WTe2, sheet, +1.6% biaxial strain in its plane; Stillinger-Weber (force field); softest optical mode frequency at q = 0 (negative if unstable): 111.3 cm^-1
1T-PtSe2 (space group P-3m1); LDA; D(E) averaged from about 0.2 eV below to about 0.2 eV above EF: 0.260 states/eV per atom